Simulation summary

| formula | space group | system | functional | remark | result |
|---|---|---|---|---|---|
| the reaction TiI4* + SiCl3* → TiI3* + SiCl3I* on Si-terminated TiSi(210) (axes b < c < a) | - | - | optB88-vdW//rev-vdW-DF2 | the same calculation in rev-vdW-DF2 missed its lab check; close to its periodic image, so may depend on the cell's size; a lower path, on which other bonds change too, may exist; a much lower path may exist | activation barrier with respect to the separately adsorbed reactants 2.34 eV |
| gaseous Nb(NtBu)H3⁻ | - | doublet, anion of: (tert-butylimido)trihydridoniobium | ωB97X-D3(BJ) | - | zero-point energy 3.845 eV |
| reaction 3 Rh(acac)(CO)2(g) + 4/3 Si3H8(g) → Rh3Si4(s) + 3 CH3CCH(g) + 3 CH2CO(g) + 6 CO(g) + 23/6 H2(g) + 3 H2O(g) | - | acac: acetylacetonate | optB88-vdW//rev-vdW-DF2 | this method missed its lab check, putting depositions too far uphill | electronic energy change of the reaction, ΔE 8.10 eV; Gibbs free energy of reaction at 200 °C and 1 bar partial pressure of each gas -2.61 eV; Gibbs free energy of reaction at 300 °C and 1 bar partial pressure of each gas -4.64 eV; Gibbs free energy of reaction at 400 °C and 1 bar partial pressure of each gas -6.65 eV |
| quartz (SiO₂) | No. 154 | C-for-O substitution next to H at an interstitial site, charge +1, C1 symmetry, local vibrational mode: the only one, mainly a stretch of C-H | PBEsol at r2SCAN's lattice | - | harmonic wavenumber 3007 cm^-1 |
| In-Ga-Zn oxide (amorphous, 4:2:3 metal atomic ratio) | - | In atom (bonded to 5 O at 2.04 to 2.18 Å), quenched structure 1, no defects | HSE06 on r2SCAN geometries | such values missed their lab check, which had only other elements; a learned potential made the glass | ¹¹⁵In NQCC (C_Q) 309 MHz |
| gas-phase ligand-exchange reaction InCl₃ + Si₂H₆ → InHCl₂ + SiH₃SiH₂Cl | - | - | r2SCAN-D4//ωB97X-D3(BJ) | not checked against measurements | 298 K activation enthalpy for the singlet channel measured from the separated-reactant asymptote 58.8 kJ/mol |
| Σ7 (21-30)[0001] symmetric tilt grain boundary in hcp Ru | - | - | r2SCAN meta-GGA | this method missed its lab check | grain boundary formation energy 1.841 J m-2; excess volume per unit area 0.29 angstrom |
| a-Ga-Zn-O (cation ratio Ga:Zn = 1:1) | - | Ga atom (bonded to 4 O; 3.55 Å from the defect) at an O vacancy (charge +2; the missing O was bonded to 1 Ga and 3 Zn; nearest metals Ga at 2.5 Å, Zn at 2.6 Å, Zn at 2.7 Å, Zn at 2.8 Å and Ga at 3.6 Å) | r2SCAN meta-GGA | such values missed their lab check; a learned potential made the glass; includes a lasting rearrangement of the glass | ⁷¹Ga C_Q 24.1 MHz; asymmetry parameter η of the electric field gradient tensor 0.27 |
| gas-phase AsClBr₂ fragmenting into AsClBr and atomic bromine | - | - | B2GP-PLYP-D3(BJ)//ωB97X-D3(BJ) | not checked against measurements | D_0 2.54 eV |
| rutile SnO₂ | - | P-for-Sn substitution | HSE06 hybrid DFT | a further charge may be stable; this method missed its lab check | highest thermodynamically stable charge state 1 e; lowest charge state that is stable 0.00 e |
| N/Ni(100) with 16.7 N atoms nm⁻² adsorbed on the originally clean surface | - | surface area of 0.96 nm² per cell | r2SCAN+rVV10 | a rebuilt layer, which a real surface needn't reach; from a provisional projection; its electronic state is in doubt | back-bond strength as mean ICOHP before modification, Ni–Ni bonds that stay intact at surface Ni bonding to 2 added N -1.07 eV; bond-averaged ICOHP for intact back bonds from surface Ni with 2 added N to neighboring Ni, after modification -0.58 eV |
| dissociation of Ta(CH₃)(NH₂)Cl₂* into Ta(CH₃)(NH)Cl₂* and H* on N-terminated ε-TaN(10-11) | - | - | harmonic transition-state theory on r2SCAN+rVV10//rev-vdW-DF2 | the same calculation in rev-vdW-DF2 missed its lab check on barriers | lg(k_fwd/s⁻¹) at 200 °C 2.9; lg(k_fwd/s⁻¹) at 300 °C 4.6; lg(k_fwd/s⁻¹) at 400 °C 5.8; log10 of the reverse rate constant in s⁻¹ at 300 °C, per site at unit coverages -7.9 |